Calculated properties

Q: What does rev-vdW-DF2 give for an ordered monolayer of the thiol C4H10S (R-SH → RS* + ½ H2, R = butyl) on pristine (111) facet of Al (grafting density 4.84 molecules/nm², 1 per simulation cell)?
A: The number of gauche bonds in the tails is 0 per cell, the mean number of bonds to the surface is 2 per molecule and the mean bond length from the molecule's S to the surface's Al is 2.45 Å.

Q: What does rev-vdW-DF2 give for an ordered monolayer of the sulfonic acid C10H5F17O3S (R-SO3H → RSO3* + H*, R = 1H,1H,2H,2H-perfluorodecyl, H* on a surface anion) on clean rutile GeO2(110) (grafting density 3.74 molecules/nm², 2 per simulation cell) (remark: sensitive to the slab's thickness)?
A: The number of gauche bonds in the tails is 0 per cell, the mean number of bonds to the surface is 1.5 per molecule and the mean bond length from the molecule's O to the surface's Ge is 2.00 Å.